## Ca2Pd2Cd in Immm, (101) surface
r²SCAN results
E_vac − EF: 3.0 eV

## Sr2Pd6Sb in C2/m, #12, (1 1 0) surface
r²SCAN results
E_vac − EF: 2.9 eV

## ThCu2Si2 in I4/mmm, #139, (1 1 2) surface
r²SCAN results
E_vac − EF: 4.3 eV

## MoSi2-type Ti2Pd, (1 1 0) surface
r²SCAN results
E_vac − EF: 4.1 eV

## TlCu2Se2 in I4/mmm, #139, (0 0 1) surface
GGA-PBE results
E_vac − EF: 3.5 eV

## RePt in Pmma, #51, (0 1 1) surface
GGA-PBE results
E_vac − EF: 5.2 eV

## CaCu2Si2 in I4/mmm, #139, (1 1 2) surface
r²SCAN results
E_vac − EF: 4.3 eV

## ZrZn2Al in Fm-3m, #225, (1 1 1) surface
GGA-PBE results
E_vac − EF: 4.2 eV